First-principles data

r2SCAN+rVV10 predicts that an orthorhombic (Pca2_1) Hf0.5Zr0.5O2(001) ferroelectric capacitor with Ti-terminated TiN(111) electrodes at zero bias (8 cation planes thick, ordered alloy, rock-salt TiN strained to fit the film, abrupt single-domain model, polarization counted from cubic fluorite, with 1/6 O removed for each outermost cation at its top interface, polarized away from the top interface, at the interface that the polarization points away from) (remark: not checked against measurements; the film became distorted at an interface) has a number of contacts from film Zr to electrode Ti, normalized by interface area of 13.9 per nm², a closest Zr(film)···Ti(electrode) contact of 2.91 Å and an interatomic distance averaged over Zr(film)···Ti(electrode) contacts of 3.43 Å.